r²SCAN+rVV10 gives polar orthorhombic (Pca21) Hf0.5Zr0.5O2 with Gd on 6.25% of the cation sites and compensating vacancies on 1.56% of the O sites ((001) film at -3% biaxial strain, one quasi-random Hf15Zr15Gd2O63 cell) a volumetric mass density of 8.542 g/cm3 and an effective polar phonon frequency of 321 1/cm. rev-vdW-DF2 predicts that solid CH8BN (SMILES [BH3-][NH2+]C) (molecular crystal, space group Pnma, 4 formula units per primitive cell) has a volumetric mass density of 0.866 g/cm3, a lattice constant along the shortest cell axis of 4.907 Å, a second-shortest cell length of 6.425 Å, a largest unit cell dimension of 10.918 Å and a lowest optical phonon frequency ω_opt(Γ) of 59 1/cm.